Simulation summary

Calculations on randomly placed P atoms on Co sites in Co (P63/mmc, hexagonal) (12.0 per 100 host sites, ferromagnetic initial configuration, static lattice, directionally averaged) with LDA + Kubo-Greenwood on PBEsol geometries (remark: not checked against measurements) yield a residual electrical resistivity of the up-spin subband alone (initial moments taken as spin up) of 110 uOhm cm and a residual electrical resistivity of the down-spin subband alone (initial moments taken as spin up) of 210 uOhm cm.